Simulation summary

## InN(10-10) surface without adsorbates, reaction NH3(g) → NH2* + H* (dissociative adsorption; NH2 goes to the In atom and H to the N atom) at two bonded surface atoms (bare In and bare N), surface cell area 1.61 nm²
r²SCAN+rVV10 results
d(N–In) at the TS (bond formed): 2.20 angstrom
d(H–N) at the TS (bond formed): 1.39 angstrom
d(N–H) at the TS (bond cleaved): 1.27 angstrom
lower bound on the imaginary frequency of the transition state: 1319 cm-1